tetragonal Ge<sub>13</sub>C [No. 119], Ga<sub>Ge</sub> defect (site 4 of 7), 1 in 26 by GFN1-xTB (tight binding) → density of states within about 0.4 eV of the Fermi level 0.152 states/eV per atom
tetragonal Ca<sub>4</sub>InSb [No. 123], V<sub>Ca</sub><sup>0</sup> defect, 24-atom cell by DFT-r2SCAN → density of states within about 0.4 eV of the Fermi level 0.478 states/eV per atom
orthorhombic Ni<sub>4</sub>Cu<sub>3</sub>Al<sub>7</sub> [No. 38] by mBEEF → density of states within about 0.4 eV of the Fermi level 0.260 states/eV per atom
MgPtAs [F-43m] by DFT-PBEsol → density of states within about 0.4 eV of the Fermi level 0.427 states/eV per atom